Calculated properties

- free-standing (001) slab of polar orthorhombic (Pca21) HfO2 with 6 cation layers, P along [001], 1×2 supercell, 2 each of OH⁻ on the (+) polar surface and H⁺ on the (−) polar surface, Hf-site doping with 2 In plus 1 O vacancy per 52 Å² supercell, In in cation layer 1 counted from the (+) surface: r2SCAN+rVV10 (remark: not checked against measurements; includes a lasting rearrangement of the host) ECN_av(In) 4.7, average nearest-neighbor bond length of In 2.127 angstrom, average net Bader charge per In atom 1.92 e, shortest In–In distance 3.63 angstrom, shortest In–vacancy distance d(In–V_O) 2.42 angstrom, mean change in the vectors of bonds distant from the dopant sites 0.02 angstrom